DFT-r2SCAN gives Zr4Sr4O11 (space group P1, #1) a calculated largest Eg near the Fermi energy of 2.816 eV and a calculated energy separation between the highest filled and lowest empty states of 0.619 eV.
DFT-HSE06 gives Na replacing Ca in potassium calcium chloride (space group Cmcm, #63) (1/6 substitution) (remark: doubtful: the step to a band edge, which was taken from another method's bands, may not hold here) a calculated largest Eg near the Fermi energy of 6.141 eV.
In experiments on Cd0.4Zn0.6Te (alloy, zincblende, F-43m), the optical gap is 1.7 eV (film, direct, thermally evaporated, annealed at 400 C in Ar, UV-VIS-NIR spectroscopy). N12-SX gives a neutral vacancy on the Te sublattice (site 5 of 5) in ordered Cd0.4Zn0.6Te (space group Cm, #8) (30-atom host supercell) a calculated largest Eg near the Fermi energy of 1.886 eV and a calculated energy separation between the highest filled and lowest empty states of 1.886 eV.
DFT-HSE06 gives Ca replacing Cd in cadmium cyanamide (space group R-3m, #166) (1/13 substitution) a calculated largest Eg near the Fermi energy of 3.710 eV and a calculated energy separation between the highest filled and lowest empty states of 3.710 eV.
DFT-HSE06 gives CaGe3S4 (space group Pm, #6) a calculated largest Eg near the Fermi energy of 1.089 eV and a calculated energy separation between the highest filled and lowest empty states of 1.089 eV.
r²SCAN+rVV10 gives a neutral S-on-Te antisite (site 3 of 3) in Mo4S3Se2Te3 (space group Pm) (24-atom cell) a calculated largest Eg near the Fermi energy of 0.824 eV and a calculated energy separation between the highest filled and lowest empty states of 0.824 eV.
RS-DDH predicts that a neutral native Mn interstitial in MnFrBr3 (space group P6_3/mmc, #194) (30-atom host supercell) (remark: not the ground state) has a calculated largest Eg near the Fermi energy of 2.314 eV, a total spin moment per cell of 33 μ_B and a largest on-site spin moment of 4.652 μ_B.
HISS+SOC predicts that a neutral S vacancy (site 1 of 5) in a sheet of Ta2Mo3S10 (30-atom cell) (remark: doubtful) has a calculated largest Eg near the Fermi energy of 0.466 eV.